With DFT-PBEsol, we obtain for rutile-type zirconia (P4_2/mnm, no. 136) (+1.2% biaxial strain in the (001) plane) a strain energy per atom of 3.501 meV per atom and a mean in-plane normal stress in the tension-positive convention of 3.940 GPa.

Calculations on HfSnS4 (P-3m1, no. 164) (on the lattice of HfSnSe4) with optB88-vdW yield a C33 of 4.49 GPa and a C44 of 5.00 GPa.